Crystal	Space group	experimental value	Theory	Remark	Formation energy [eV/atom]
GaInNSb	Pmm2	-	rev-vdW-DF2	-	0.1
Ga8Pb3	Immm	-	rev-vdW-DF2	doubtful: it includes the strain energy of another functional's geometry	0.0
AlIn3Sb4	Amm2	-	PET-MAD-S 1.6 (machine-learned potential)	-	-0.2
Sc2AlInN4	Pmm2	-	PBEsol	-	-1.2
IrTiO4	Cmmm	-	PW91	-	-2.0
FeSc2Se4	Fd-3m	-	PBEsol	doubtful: it includes the strain energy of another functional's geometry	-1.2
RhCo3Pt	R3m	-	r²SCAN+rVV10	doubtful: it includes the strain energy of another functional's geometry	0.0
CoFe3B4	Pm	-	r2SCAN	-	-0.2
wolframite-type MnMoO4	P2/c	MnMoO4 (C2/m): formation enthalpy -284.8 kcal/mol (298 K, solution calorimetry)	PBE+U	-	-2.1
MoCdCl6	R-3m	-	PBE	doubtful: it includes the strain energy of another functional's geometry	-1.0
Sr2NbZrO6	P4/mmm	-	PW91	-	-3.2
ZnPbSe2	P3m1	-	PBEsol	-	-0.4